| Compound | Symmetry | System | Method | Result | experiment |
|---|---|---|---|---|---|
| BaCdBiF | P4/nmm, #129 | - | r2SCAN meta-GGA | c33 44.51 GPa; c44 18.40 GPa; νH 0.293; longitudinal wave velocity of the polycrystalline aggregate 2.984 km s⁻¹; transverse sound velocity vt of the polycrystalline aggregate 1.614 km s⁻¹; Debye temperature (elastic) 178.9 K | - |
| Ba2RuCdN | P4/mmm, #123 | - | r2SCAN meta-GGA | c33 253.7 GPa; c44 22.67 GPa; νH 0.291; longitudinal wave velocity of the polycrystalline aggregate 3.866 km s⁻¹; transverse sound velocity vt of the polycrystalline aggregate 2.099 km s⁻¹; Debye temperature (elastic) 235.2 K | - |
| Hf2V3Mo2 | R-3m | - | DFT (PBEsol) | c33 201.3 GPa; c44 49.40 GPa; νH 0.392; longitudinal wave velocity of the polycrystalline aggregate 4.707 km s⁻¹; transverse sound velocity vt of the polycrystalline aggregate 1.987 km s⁻¹; Debye temperature (elastic) 267.2 K | - |
| AgCo3Al4 | P4/mmm, #123 | - | DFT (PBEsol) | c33 171.7 GPa; c44 97.48 GPa; νH 0.296; longitudinal wave velocity of the polycrystalline aggregate 6.277 km s⁻¹; transverse sound velocity vt of the polycrystalline aggregate 3.380 km s⁻¹; Debye temperature (elastic) 485.1 K | - |
| CsMg4PAs2 | P4/mmm, #123 | - | DFT-LDA | c33 46.98 GPa; c44 15.22 GPa; νH 0.218; longitudinal wave velocity of the polycrystalline aggregate 4.315 km s⁻¹; transverse sound velocity vt of the polycrystalline aggregate 2.592 km s⁻¹; Debye temperature (elastic) 293.4 K | - |
| BaMgAg | P4/nmm, #129 | - | DFT (PBEsol) | c33 24.48 GPa; c44 10.90 GPa; νH 0.376; longitudinal wave velocity of the polycrystalline aggregate 2.608 km s⁻¹; transverse sound velocity vt of the polycrystalline aggregate 1.163 km s⁻¹; Debye temperature (elastic) 125.6 K | - |
| Ba2BiBr | R-3m, #166 | using the Ba2BiI cell parameters | r2SCAN meta-GGA | c33 20.42 GPa; c44 7.09 GPa; νH 0.253; longitudinal wave velocity of the polycrystalline aggregate 2.299 km s⁻¹; transverse sound velocity vt of the polycrystalline aggregate 1.322 km s⁻¹; Debye temperature (elastic) 120.8 K | - |
| LaB6 | P4/mmm | on the lattice of PuB6 | r2SCAN meta-GGA | c33 529.9 GPa; c44 107.9 GPa; νH 0.198; longitudinal wave velocity of the polycrystalline aggregate 9.084 km s⁻¹; transverse sound velocity vt of the polycrystalline aggregate 5.572 km s⁻¹; Debye temperature (elastic) 851.6 K | unstrained LaB6 (Pm-3m): Poisson's ratio = 0.2, Debye temperature = 468 K (from resistivity below 300 K, all phonon modes considered) |
| W4C3 | R-3m, #166 | - | r2SCAN meta-GGA | c33 542.1 GPa; c44 142.9 GPa; νH 0.315; longitudinal wave velocity of the polycrystalline aggregate 5.684 km s⁻¹; transverse sound velocity vt of the polycrystalline aggregate 2.951 km s⁻¹; Debye temperature (elastic) 437.8 K | - |
| LaGeNbO6 | P-31c, #163 | - | HSE06 hybrid DFT | c33 189.1 GPa; c44 56.71 GPa; νH 0.328; longitudinal wave velocity of the polycrystalline aggregate 6.472 km s⁻¹; transverse sound velocity vt of the polycrystalline aggregate 3.272 km s⁻¹; Debye temperature (elastic) 462.6 K | - |
| CsCdIrCl6 | P312, #149 | using the CsMgIrCl6 cell parameters | DFT (PBEsol) | c33 31.60 GPa; c44 6.76 GPa; νH 0.370; longitudinal wave velocity of the polycrystalline aggregate 2.864 km s⁻¹; transverse sound velocity vt of the polycrystalline aggregate 1.299 km s⁻¹; Debye temperature (elastic) 141.3 K | - |
| La2Ni4P3 | I-4m2, #119 | - | DFT (PBEsol) | c33 246.3 GPa; c44 66.99 GPa; νH 0.292; longitudinal wave velocity of the polycrystalline aggregate 5.777 km s⁻¹; transverse sound velocity vt of the polycrystalline aggregate 3.133 km s⁻¹; Debye temperature (elastic) 414.1 K | - |
| lithium | I4/mmm, #139 | - | r2SCAN meta-GGA | c33 17.31 GPa; c44 9.61 GPa; νH 0.353; longitudinal wave velocity of the polycrystalline aggregate 5.829 km s⁻¹; transverse sound velocity vt of the polycrystalline aggregate 2.779 km s⁻¹; Debye temperature (elastic) 337.4 K | Li (Im-3m): transverse speed of sound = 2820 m/s (at 12 MHz), Debye temperature = 344 K (calorimetric, limit T to 0 K); Li (bcc, Im-3m): Poisson's ratio = 0.359; Li (phase not stated): longitudinal speed of sound = 6030 m/s (83 K) |
| CaCo2Sn2 | I4/mmm | - | HSE06 hybrid DFT | c33 143.7 GPa; c44 36.47 GPa; νH 0.279; longitudinal wave velocity of the polycrystalline aggregate 4.657 km s⁻¹; transverse sound velocity vt of the polycrystalline aggregate 2.577 km s⁻¹; Debye temperature (elastic) 316.8 K | - |
| NaYIn2Br6 | R3, #146 | - | r2SCAN meta-GGA | c33 16.35 GPa; c44 7.19 GPa; νH 0.351; longitudinal wave velocity of the polycrystalline aggregate 2.394 km s⁻¹; transverse sound velocity vt of the polycrystalline aggregate 1.148 km s⁻¹; Debye temperature (elastic) 118.1 K | - |
| Sc2OsPd | P4/mmm, #123 | - | r2SCAN meta-GGA | c33 213.9 GPa; c44 59.42 GPa; νH 0.302; longitudinal wave velocity of the polycrystalline aggregate 4.960 km s⁻¹; transverse sound velocity vt of the polycrystalline aggregate 2.641 km s⁻¹; Debye temperature (elastic) 341.2 K | - |
| Ti3Ag2Al | P4/mmm, #123 | - | r2SCAN meta-GGA | c33 173.7 GPa; c44 80.49 GPa; νH 0.333; longitudinal wave velocity of the polycrystalline aggregate 5.308 km s⁻¹; transverse sound velocity vt of the polycrystalline aggregate 2.658 km s⁻¹; Debye temperature (elastic) 348.5 K | - |
| Sr4Se3 | R-3m | - | r2SCAN meta-GGA | c33 64.32 GPa; c44 16.24 GPa; νH 0.262; longitudinal wave velocity of the polycrystalline aggregate 3.847 km s⁻¹; transverse sound velocity vt of the polycrystalline aggregate 2.185 km s⁻¹; Debye temperature (elastic) 221.4 K | - |
| Ni3CoInBi | P-6m2, #187 | - | DFT (PBEsol) | c33 283.3 GPa; c44 21.39 GPa; νH 0.408; longitudinal wave velocity of the polycrystalline aggregate 4.215 km s⁻¹; transverse sound velocity vt of the polycrystalline aggregate 1.661 km s⁻¹; Debye temperature (elastic) 232.5 K | - |
| Mg3HgN2O | P4/mmm, #123 | - | HSE06 hybrid DFT | c33 337.1 GPa; c44 43.84 GPa; νH 0.276; longitudinal wave velocity of the polycrystalline aggregate 5.863 km s⁻¹; transverse sound velocity vt of the polycrystalline aggregate 3.259 km s⁻¹; Debye temperature (elastic) 474.1 K | - |
| Mo2CrTaN4 | P-3m1 | - | r2SCAN meta-GGA | c33 781.4 GPa; c44 229.1 GPa; νH 0.242; longitudinal wave velocity of the polycrystalline aggregate 8.014 km s⁻¹; transverse sound velocity vt of the polycrystalline aggregate 4.673 km s⁻¹; Debye temperature (elastic) 722.7 K | - |
| ScCuTe2 | R-3m, #166 | - | DFT (PBEsol) | c33 109.8 GPa; c44 14.47 GPa; νH 0.356 | - |
| Al3Se3S | R-3m, #166 | - | DFT (PBEsol) | c33 121.5 GPa; c44 13.11 GPa; νH 0.377; longitudinal wave velocity of the polycrystalline aggregate 4.894 km s⁻¹; transverse sound velocity vt of the polycrystalline aggregate 2.175 km s⁻¹; Debye temperature (elastic) 267.3 K | - |
| PtTeSe | P-3m1, #164 | - | r2SCAN+D3(BJ) | c33 35.67 GPa; c44 29.04 GPa; νH 0.245 | - |
| Ti2CoPd2Si4 | P-3m1, #164 | - | DFT (PBEsol) | c33 226.2 GPa; c44 3.09 GPa; νH 0.439 | - |
| BaSiO3 | R-3m | - | HSE06 hybrid DFT | c33 424.4 GPa; c44 74.76 GPa; νH 0.236; longitudinal wave velocity of the polycrystalline aggregate 6.733 km s⁻¹; transverse sound velocity vt of the polycrystalline aggregate 3.958 km s⁻¹; Debye temperature (elastic) 574.4 K | - |
| Nb5Co2 | I4/mmm, #139 | - | DFT (PBEsol) | c33 297.1 GPa; c44 23.99 GPa; νH 0.409; longitudinal wave velocity of the polycrystalline aggregate 5.251 km s⁻¹; transverse sound velocity vt of the polycrystalline aggregate 2.060 km s⁻¹; Debye temperature (elastic) 279.2 K | - |
| GaO | P41212 | - | DFT (PBEsol) | c33 200.0 GPa; c44 41.16 GPa; νH 0.344 | - |
| Zr3MoCo2Cu2 | P4mm, #99 | - | DFT (PBEsol) | c33 189.2 GPa; c44 63.32 GPa; νH 0.358; longitudinal wave velocity of the polycrystalline aggregate 5.174 km s⁻¹; transverse sound velocity vt of the polycrystalline aggregate 2.430 km s⁻¹; Debye temperature (elastic) 328.1 K | - |
| Sc4RuCu2Zn | R-3m, #166 | - | DFT (PBEsol) | c33 181.4 GPa; c44 39.69 GPa; νH 0.317; longitudinal wave velocity of the polycrystalline aggregate 5.281 km s⁻¹; transverse sound velocity vt of the polycrystalline aggregate 2.736 km s⁻¹; Debye temperature (elastic) 356.5 K | - |
| K2GeCl6 | I4/m | - | r2SCAN meta-GGA | c33 20.08 GPa; c44 8.00 GPa; νH 0.319; longitudinal wave velocity of the polycrystalline aggregate 3.170 km s⁻¹; transverse sound velocity vt of the polycrystalline aggregate 1.635 km s⁻¹; Debye temperature (elastic) 184.2 K | - |
| NaMgSbCl6 | P312, #149 | - | DFT (PBEsol) | c33 22.51 GPa; c44 7.59 GPa; νH 0.315; longitudinal wave velocity of the polycrystalline aggregate 3.439 km s⁻¹; transverse sound velocity vt of the polycrystalline aggregate 1.787 km s⁻¹; Debye temperature (elastic) 201.9 K | - |